At the rev-vdW-DF2 level, CH3CH_ads on nickel (111) shows a d_min(C–Ni), adsorbate C to surface Ni of 1.91 Å, a d_min(H–Ni), adsorbate H to surface Ni of 1.65 Å, a longest C–H bond in the adsorbed species of 1.20 Å and a d_C–C of the adsorbed species of 1.52 Å.